Calculated properties

At the r2SCAN on r2SCAN+rVV10 geometries level, the reaction Si-O + NH3 → Si-NH2 + H-O of one molecule with one Si-O bond in amorphous SiOCN with 11% H (modelled as Si40O40N18C10H14) (lowest found in a search over such bonds) (remark: the same calculation in r2SCAN+rVV10 missed its lab check on reaction energies; the glass is a bond-switching model) shows a reaction energy (from the free gas and the empty glass, negative if favourable) of -0.72 eV.

At the HSE06-D3(BJ)//r2SCAN+rVV10 level, the reaction aniline → NHPh* + H* (by N-H scission, opening one of the surface's Si-O bonds) on a-SiO2 (4.1 OH/nm²) (1.45 nm² cell) (remark: not checked against measurements; one patch of a glass that a learned potential made; the slab has a lower form) shows a reaction energy (from the separated reactants to the adsorbed products) of -0.51 eV.

At the RPBE//rev-vdW-DF2 level, the reaction Ni(Me-amd)* → Ni(CH3NC(CH3)NCH2)* + H* on Al/Ni-terminated NiAl(110) (Me-amd: N,N'-dimethylacetamidinate) (remark: this method puts whole depositions too far uphill) shows a reaction energy (each species adsorbed separately) of 0.66 eV.

According to r2SCAN+rVV10//rev-vdW-DF2, the reaction SiCl2N(C(CH3)(NCH3))(CH3)* → Me-amd* + SiCl2* on Si-terminated MnP-type RhSi(011) (axes b < a < c) (Me-amd: N,N'-dimethylacetamidinate) (remark: not checked against measurements) has a reaction energy (each species adsorbed separately) of -0.02 eV.